Calculated properties

Task: estimate the PBE result for C1 Hf3 N2 (P-3m1).
Answer: heat of formation -1.53 eV atom⁻¹

When O5 Ta2 (phase not stated) is measured, the formation enthalpy is -2100 kJ/mol, or -3.1 eV/atom (298 K).
Q: What does LDA give for O5 Ta2 (C2/m)?
A: The heat of formation is -3.17 eV atom⁻¹.

Task: estimate the PBE result for Al4 Cu1 Rh1 (I422).
Answer: heat of formation -0.42 eV atom⁻¹

Q: What does PBEsol give for N1 Ta1 V1 (P4/nmm)?
A: The heat of formation is -1.01 eV atom⁻¹.

Q: What does PBE give for Cu2 Hf1 P2 (P-3m1) (remark: doubtful: it includes the strain energy of another functional's geometry)?
A: The heat of formation is -0.61 eV atom⁻¹.

Q: What does PBEsol give for B3 C1 La2 (Amm2)?
A: The heat of formation is 0.35 eV atom⁻¹.

Q: What does PBEsol give for Ga1 N8 Sc1 Y6 (C2/m)?
A: The heat of formation is -1.59 eV atom⁻¹.

Q: What does PBEsol give for Br1 Ca4 Cl1 F6 (Pm)?
A: The heat of formation is -3.51 eV atom⁻¹.

Q: What does PBEsol give for Zn3CdO4 (Pm-3m)?
A: The heat of formation is -1.21 eV atom⁻¹.

Q: What does PBE give for ilmenite-type ZnSnO3 (R-3) (remark: doubtful: it includes the strain energy of another functional's geometry)?
A: The heat of formation is -1.49 eV atom⁻¹.

Q: What does r2SCAN give for Mo2CrWB16 (P-1) (remark: doubtful: it includes the strain energy of another functional's geometry)?
A: The heat of formation is -0.16 eV atom⁻¹.

Q: What does SevenNet-l3i5 (machine-learned potential) give for Ag2 Co8 Cu1 Ir1 (Pm)?
A: The heat of formation is 0.16 eV atom⁻¹.

Q: What does PET-OMAD-S (machine-learned potential) give for Pd1 Pt1 Si2 (Pmc2_1)?
A: The heat of formation is -0.68 eV atom⁻¹.

Q: What does MACE-MPA-0 (machine-learned potential) give for HfTi3 (P4/mmm)?
A: The heat of formation is 0.08 eV atom⁻¹.

Task: estimate the r2SCAN+D3(BJ) result for ordered WSe0.5Te1.5 (Pm).
Answer: heat of formation -0.23 eV atom⁻¹

Q: What does LDA give for As7 Ga4 In4 P1 (Pm) (remark: doubtful: it includes the strain energy of another functional's geometry)?
A: The heat of formation is -0.27 eV atom⁻¹.